Simulation summary

Rhenium replacing iridium at the 60-degree (1/2)⟨110⟩ dislocation in Ir (iridium) [#225] (Burgers vector 1/2⟨110⟩, line along ⟨110⟩, glide plane (111), one defect per 8.1 Å of line) was studied in r2SCAN on PBEsol geometries (remark: this method missed its lab check in other metals), where its Eb to the dislocation, positive if attractive equals 0.16 eV.
Within HSE06 on r2SCAN geometries, Ga-site Mg in the core of the 90° Ga-core Shockley partial in GaAs (gallium(III) arsenide) [#216] (Burgers vector 1/6⟨112⟩, line along ⟨110⟩, glide plane (111), core structure: glide set, with the double-period reconstruction, one defect per 16.0 Å of line) (remark: the same calculation in r2SCAN missed its lab check in Si; includes the potential of a charged line, which depends on the cell) is found to have a segregation energy from the bulk (charge state -1) to the dislocation core (charge state +1), Fermi level at mid-gap, sign chosen so that positive means attraction of 0.35 eV and a segregation energy to the dislocation for charge state -1, sign chosen so that positive means attraction of 0.22 eV.